| crystal | space group | theory | volume [Å³ per atom] |
|---|---|---|---|
| orthorhombic La$_{3}$Ni$_{3}$Zn | Cmcm | r²SCAN | 21 |
| rhombohedral Ca$_{2}$Cu$_{3}$SbO$_{6}$ | R$\bar{3}$c | r²SCAN | 14 |